First-principles data

InGaZnO4 (R3m) with W on 25% of the Ga sites (3.1×10²¹ cm⁻³) (crystal with Ga and Zn in separate layers, periodic array of neutral dopants, at the undoped r2SCAN lattice, site symmetry m, no spin-orbit coupling) was studied in LAK on r²SCAN geometries (remark: not checked against measurements; another form is close in energy, and other methods may prefer it; its carriers are neither clearly free nor bound), where its mean energy of the third-lowest majority-spin W d level in the conduction band (above the valence band edge) equals 3.94 eV, its bottom of the third-lowest majority-spin W d level in the conduction band (above the valence band edge) equals 3.26 eV, its top of the third-lowest majority-spin W d level in the conduction band (above the valence band edge) equals 4.30 eV, its filling of the third-lowest majority-spin W d level in the conduction band equals 0.0 % and its share on W of the third-lowest majority-spin W d level in the conduction band equals 61 %.